Simulation summary

orthorhombic LaGa4Al in Cmcm; r2SCAN+SOC (remark: doubtful: it includes the strain energy of another functional's geometry); formation energy -0.4 eV per atom
trigonal CsMnBiCl6 in P312; r2SCAN+rVV10 (remark: doubtful: it includes the strain energy of another functional's geometry); formation energy -1.6 eV per atom
trigonal TaWN in P3m1; r2SCAN meta-GGA; formation energy -0.4 eV per atom
rhombohedral Zr4Ti2NbN7 in R-3m; r2SCAN+SOC; formation energy -1.8 eV per atom
monoclinic CdTaNbO6 in Cm; DFT-LDA (remark: doubtful: it includes the strain energy of another functional's geometry); formation energy -2.7 eV per atom
orthorhombic MgLa2IrRh2Ga4 in I212121; DFT (PBEsol); formation energy -0.7 eV per atom
rhombohedral LiMgH3 in R-3; vdW-DF-cx (remark: doubtful: it includes the strain energy of another functional's geometry); formation energy -0.4 eV per atom
rhombohedral Mg2InSbO6 in R3; PBEsol+D3(BJ) (remark: doubtful: it includes the strain energy of another functional's geometry); formation energy -2.2 eV per atom
rhombohedral Bi2LaAlO6 in R3; r2SCAN meta-GGA; formation energy -2.3 eV per atom
trigonal TaTi3Pt2Al6 in P3m1; DFT (PBEsol); formation energy -0.7 eV per atom
trigonal Mo3SnS7Te in P3m1; r2SCAN meta-GGA (remark: doubtful: it includes the strain energy of another functional's geometry); formation energy -0.6 eV per atom
trigonal RbCdInCl6 in P312; DFT (PBEsol); formation energy -1.4 eV per atom
orthorhombic Ta6Mo5Co in Immm; DFT (PBEsol); formation energy -0.2 eV per atom
monoclinic In4Sn5 in C2/m; N12 (remark: doubtful: it includes the strain energy of another functional's geometry); formation energy -0.1 eV per atom
tetragonal Ru2CoNi2Al5 in P4mm; rev-vdW-DF2 (remark: doubtful: it includes the strain energy of another functional's geometry); formation energy -0.7 eV per atom
cubic SrLaAgIn in F-43m; vdW-DF (remark: doubtful: it includes the strain energy of another functional's geometry); formation energy -0.4 eV per atom